Simulation summary

| compound | symmetry | system | method | remark | result |
|---|---|---|---|---|---|
| monoclinic (P21/c) Hf0.5Zr0.5O2 with N on 1.56% of the anion sites and F on 1.56% of the anion sites | - | zero external stress, random alloy modelled by one Hf16Zr16O62NF SQS | DFT-LDA | not checked against measurements | ⟨ε_∞⟩ 5.15 |
| amorphous In-Ga-Zn oxide (In:Ga:Zn = 1:3:2) | - | In atom (with a share of the trapped electrons; neighbours O at 2.10, 2.22, 2.30 and 2.49 Å; nearest metal Ga at 2.65 Å; 3.44 Å from the defect) at interstitial H (charge -1; as a hydroxyl; nearest metals Ga at 2.4 Å, Zn at 2.5 Å, Zn at 2.5 Å, Zn at 2.7 Å and Ga at 2.7 Å) | r²SCAN ΔSCF | not checked against measurements; a learned potential made the glass; metals trap two of the electrons, and in HSE06 such forms are almost never as stable as charge +1; includes a lasting rearrangement of the glass; without the cell's charged background, about 0.2 eV higher per unit of positive charge | In 3d chemical shift in binding energy, referenced to the average of all In sites in the defect-free film -0.36 eV |
| solid Ga2(C8H15N2)2(Et)4 (C8H15N2 has SMILES CCC(C)N=C1CCC[N-]1) | - | molecular solid, P21/c, 2 f.u. per primitive cell, assumed isostructural with the aluminum analogue | rev-vdW-DF2 | - | d_avg(Ga–N) 2.019 Å; d_avg(Ga–C) 2.004 Å; shortest nonbonded H...H distance between molecules 2.16 Å; min. intermol. C-H dist. 2.81 Å; shortest nonbonded C...C distance between molecules 3.64 Å |
| gaseous SiH3(SMe) | - | name: (methanethiolato)silane | B2GP-PLYP-D3(BJ)//ωB97X-D3(BJ) | not checked against measurements | vertical ionisation energy (VIE) 9.17 eV; first adiabatic ionization energy 8.87 eV |
| gas-phase dissociation ZnCpCl → ZnCl + Cp | - | - | r²SCAN-D4//ωB97X-D3(BJ) | not checked against measurements | 0 K bond dissociation energy 2.74 eV |
| CH3CH2CH2 adsorbate on the Si termination of TiSi(210) (axis convention b < c < a) | - | - | RPBE//rev-vdW-DF2 | the same calculation in rev-vdW-DF2 missed its lab check | reaction energy of formation from gaseous CH4 and gaseous H2 2.74 eV |
| NiAl | Pm-3m | step along [1-10] on the (110) surface, unreconstructed, one layer high, from the vicinal (5 5 -1) surface with terraces 14.3 Å wide, lowest-energy edge termination in PBEsol at midway chemical potentials, whose least coordinated atom is Al with 7 neighbours, with 0.5 more Al atoms per period than the crystal and its terraces would have | r²SCAN+rVV10 on rescaled PBEsol geometries | such dipoles came out smaller than the few measured ones | step dipole moment per repeat unit (positive when it reduces the work function) 0.215 D |
| the aqueous cleavage of the Si-C bond of SiF3-CH3 (a cluster model of a low-k organosilicate) by water (helped by NH3) | - | 3 further explicit waters, etchant at 1 mol/L, associative path | ωB97M-V/SMD//B3LYP-D4 | this method missed its lab check | relative Gibbs energy of the pre-reactive complex (25 °C, separated reactants as zero) 30.0 kJ/mol; ΔG‡(TS1) vs. separated reactants (Si–O formation + H transfer, 25 °C) 35.8 kJ/mol; ΔG(separated reactants → intermediate adduct) at 25 °C -12.7 kJ/mol; Gibbs energy of the second transition state relative to the separated reactants (Si-O forms, Si-C breaks and H transfer, 25 °C) 131.3 kJ/mol; ΔG_PC relative to isolated reactants (T = 25 °C) -114.2 kJ/mol |
| dissociation of adsorbed CHCHO into adsorbed C2H2 and O on Rh(111) | - | - | rev-vdW-DF2 | - | C-O separation at the saddle point for the dissociating bond 1.97 Å; ν_imag of the transition state (magnitude, slab frozen) 428 cm^-1; net charge on the adsorbate at the saddle point (Bader partitioning) -0.77 e; ZPE difference between transition state and initial state -0.08 eV |
| AlN(0001) with three NH2 and one NH3 per four surface Al atoms | - | Hf(NO3)4 adsorbed, at a gas pressure of 10 Pa, in a 1.00 nm² simulation cell | transition-state theory on optB88-vdW//r²SCAN+rVV10 | not checked against measurements; the adsorbed molecule has a nearly broken bond; the polar slab has an unscreened field | log10 of the equilibrium fractional coverage by the intact molecule at 250 °C, ignoring reactions -8.5 |
| am-InGaZnO4 with a surface OH concentration of 6.9 per nm² | - | surface O atom (bonded to Ga, and to Ta of the adsorbate; 0.3 Å above the adsorbate-free surface's top heavy atom) beside the adsorbed product of the step O-TaCl4* + H2O → O-TaCl3(OH)* + HCl (earlier: TaCl5 binds at O-H and loses Cl as HCl), surface concentration Γ = 0.86 nm⁻² | HSE06 ΔSCF on r²SCAN+rVV10 geometries | its lab check passed, but had no case like this; one small patch, and a learned potential made the glass; the surface is metastable, as it has a lower form; the product may have lower forms | O 1s core-level binding energy (CLBE, from the surface's pre-adsorption vacuum level, aligned to one measured peak) 536.26 eV; binding energy offset of the oxygen 1s photoemission peak from the substrate's own peak 1.73 eV |
| gas-phase reaction HfF4(CO) → HfF4 + CO | - | - | ωB97M(2)//PBE0-D3(BJ) | not checked against measurements | bond dissociation enthalpy at 298 K 30.3 kJ/mol |
| an isolated pair of neutral Mg and Lu atoms | - | lowest electronic state found, the interaction energy over the bare nuclei's repulsion | scalar-relativistic r²SCAN | not checked against measurements | screening function at r = 0.25 Å 0.166; screening function at r = 0.3 Å 0.127; screening function at r = 0.35 Å 0.0979; screening function at r = 0.4 Å 0.0773; screening function at r = 0.45 Å 0.0620; screening function at r = 0.5 Å 0.0501 |
| amorphous HfO2 with 6.7 OH per nm² | - | hexafluoroacetylacetone (enol) adsorbed, 1.19 nm² cell | HSE06-D3(BJ)//r²SCAN+rVV10 | not checked against measurements; one patch of a glass that a learned potential made | molecular adsorption energy, E(surface + molecule) − E(surface) − E(molecule) -1.10 eV |
| a-HfO2 on a-SiO2 | - | mean line of the regular Si atoms inside the amorphous SiO2 in a stack | r²SCAN ΔSCF on HSE06 geometries | one small model of the interface | energy of the Si 2p core level below the valence band maximum (VBM) of amorphous HfO2, calibrated to a single measured line 100.88 eV |
| RuCpEt(CO)2 adsorbed on W(110), with half a layer of O in threefold hollows (2×1) | - | coverage 0.88 per nm², intact | r²SCAN+rVV10 | - | surface preparation energy (distortion to the adsorption geometry) 0.93 eV; adsorbate deformation energy 3.01 eV; interaction energy (E_int) of the distorted fragments, adsorbate and surface -5.50 eV; adsorption energy contribution from nonlocal vdW correlation -1.07 eV |